Computed values

compound & space group & case & method & remark & magnetization M [μB/atom] & measured \\
\hline
CaRuNiO6 & P312 & on the lattice of BaRuNiO6 & SCAN+rVV10 & - & 0.22 & - \\
vanadium zinc bromide VZnBr4 & C2/m & - & HSE06+D3(BJ) & not the ground state & 0.50 & - \\
Ca2ZrFeO6 & Fm-3m & on the lattice of Ba2ZrFeO6 & r²SCAN & - & 0.40 & - \\
erbium iron silicide ErFe2Si2 & I4/mmm & -1% biaxial strain in the (001) plane & GGA-PBEsol & - & 0.75 & - \\
magnesium iron nickel carbide MgFeNi2C & P4/mmm & -0.5% uniaxial strain along [100] & PBEsol+SOC & - & 0.02 & - \\
W2MnS4Se2 & P3m1 & - & r2SCAN+rVV10 & not the ground state & 0.33 & - \\
intermetallic CoNi2 & I4/mmm & +0.5% biaxial strain in the (001) plane & r²SCAN & - & 1.08 & - \\
SmBi2O4Cl & P4/mmm & - & PBEsol+SOC & - & 0.62 & - \\
intermetallic Co3CuAl2 & P4mm & -3% biaxial strain in the (001) plane & optB88-vdW & - & 0.40 & - \\
FrMnBr3 & P63/mmc & - & optB86b-vdW+U & not the ground state & 1.00 & - \\
Cu2CoCrO4 & C2/m & - & HSE & - & 0.00 & - \\
chromium aluminum sulfide CrAlS3 & Cmc21 & - & optB88-vdW+U & - & 0.60 & - \\
Hg2Mn3S2Te3 & R3m & - & HSE & not the ground state & 1.50 & - \\
GeCu2O4 & Fddd & - & GGA-PBEsol & doubtful: it relaxed to a cell whose proportions differ from the given one's by over 8% & 0.00 & - \\
intermetallic MnCuGa & P63/mmc & - & AM05 & - & 1.03 & - \\
barium cobalt fluoride BaCo2F6 & P-31m & - & MS-B86bl & - & 0.67 & - \\
SrMn2Sb2 & I4/mmm & at 0.5 GPa & MS-PBEl & - & 0.00 & - \\
strontium titanium fluoride SrTiF5 & C2/c & - & HLE17 & - & 0.14 & - \\
barium lanthanum ruthenium oxide Ba2LaRuO6 & P-1 & - & mBJ & not the ground state & 0.30 & - \\
TaCoIrAl & Pmmm & on the lattice of TaRuIrAl & WC & - & 0.24 & - \\
Ba2SnMnO6 & Fm-3m & - & PBEsol+U & not the ground state & 0.30 & - \\
intermetallic TaZrMn4 & F-43m & on the lattice of HfZrMn4 & GGA-PBEsol & - & 0.52 & - \\
MnGe2I6 & C2/m & on the lattice of MgGe2I6 & mBJ & - & 0.56 & - \\
molybdenum vanadium carbide Mo2VC & P63/mmc & - & GGA-PBEsol & - & 0.16 & - \\
magnesium nickel nitride Mg2NiN2 & Fmmm & - & LDA & - & 0.00 & - \\
MoInO4 & Cmmm & - & MGGAC & - & 0.17 & - \\
Cu3Au-type PtNi3 & - & +1.5% biaxial strain in the (001) plane & HSE & - & 0.72 & unstrained PtNi3 (Cu3Au type, Pm-3m): saturation moment per atom = 0.415 μB (0 K, ordered state) \\
MoF2Cl2 & P2/c & at 4.5 GPa & r2SCAN+rVV10 & - & 0.40 & - \\
intermetallic Fe5Ni & P4/mmm & +3% uniaxial strain along [001], other dimensions held & GGA-PBEsol & not the ground state & 2.07 & - \\
ZrCo5 & F-43m & - & HSE & - & 1.34 & - \\
VMo2S5Se & P3m1 & on the lattice of WMo2S5Se & HISS & - & 0.11 & - \\
intermetallic FePt5 & Cmmm & - & SOGGA11 & - & 0.75 & - \\